First-principles data

Within r²SCAN-L, a bismuth substitutional on platinum (next to 6 Te) in monoclinic platinum telluride (Pt2Te3) (space group C2/m, #12) (1 in 12) is found to have a DOS near E_F (about ±0.4 eV) of 0.393 states/eV per atom.
A tin substitutional on germanium (next to 2 Ge, 2 Ni and 4 Pd) in monoclinic palladium nickel germanide (Pd3NiGe4) (space group Pm, #6) (1 in 16) was studied in vdW-DF3-opt1, where its DOS near E_F (about ±0.4 eV) equals 0.309 states/eV per atom.
Within BEEF-vdW, an iodine substitutional on selenium in NaCl-type scandium monoselenide (1 in 16) is found to have a DOS near E_F (about ±0.4 eV) of 0.710 states/eV per atom.
RuCo7Si8 (space group R3) was studied in DFT-HSE06, where its DOS near E_F (about ±0.4 eV) equals 0.312 states/eV per atom.
An antimony substitutional on tin in hexagonal zirconium tin phosphide (Zr5Sn3P) (space group P63/mcm, #193) (1 in 12) was studied in DFT-PBEsol, where its DOS near E_F (about ±0.4 eV) equals 0.485 states/eV per atom.
Within DFT-HSE06, a zinc substitutional on cobalt in cubic intermetallic ScNbCo4 (space group F-43m, #216) (1 in 16) is found to have a DOS near E_F (about ±0.4 eV) of 0.729 states/eV per atom.
monoclinic AgTeSe4 (space group P2/c, #13) was studied in DFT-PBEsol, where its DOS near E_F (about ±0.4 eV) equals 0.435 states/eV per atom.
Os3As2 (space group P-3m1) was studied in DFT-r2SCAN, where its DOS near E_F (about ±0.4 eV) equals 0.660 states/eV per atom.
Within DFT-r2SCAN, a neutral indium monovacancy (site 2 of 2) in orthorhombic intermetallic Au12AgIn3 (space group Amm2, #38) (32-atom cell) is found to have a DOS near E_F (about ±0.4 eV) of 0.301 states/eV per atom.
Within r²SCAN+rVV10, a neutral carbon monovacancy (site 1 of 2) in monoclinic Ti8C3N2 (space group C2/m, #12) (26-atom cell) is found to have a DOS near E_F (about ±0.4 eV) of 0.590 states/eV per atom.
A neutral zinc monovacancy (site 1 of 3) in orthorhombic intermetallic Ba4PdZn3 (space group Pmm2, #25) (32-atom cell) was studied in WC, where its DOS near E_F (about ±0.4 eV) equals 0.804 states/eV per atom.
Within BEEF-vdW, TaTiAl2 (space group P4/mmm) is found to have a DOS near E_F (about ±0.4 eV) of 0.674 states/eV per atom.